DFT results

Al₂CS in R3m, #160, (112̄0) face, 3.5 Å thick film
functional: GGA-PBEsol
electron affinity: 3.1 eV

Al2AsP in P3m1, (11-20) surface, 5.9 Å film
functional: GGA-PBE
electron affinity: 4.6 eV

SiGe in R-3m, (11-20) surface, 5.9 Å film, hydrogen-capped
functional: GGA-PBE
electron affinity: 3.1 eV

GaAl₂Li₃O₆ in C2/m, #12, (0 1 0) face, 12.8 Å thick film
functional: r²SCAN
electron affinity: 2.1 eV